LiCo6B4 (P-6m2) was studied in DFT (PBE), where its mean atomic volume equals 9 A^3/atom.
NbTaO₅ (P2₁/m, monoclinic) ((001) biaxial strain, ε = +3.6%) was studied in DFT (PBEsol), where its longest Ta bond length in the first coordination shell equals 2.104 Å and its (001) out-of-plane strain equals -2.087 %.
MoTiSi₂ (Pmc2₁, orthorhombic) was studied in optB88-vdW, where its enthalpy of formation equals -0.4 eV/atom.
Li5TaO5 (C2/m) (+0.8% uniaxial strain along [100]) was studied in rSCAN (remark: doubtful), where its harmonic average of the effective mass of holes over crystal directions equals 1.835 m0.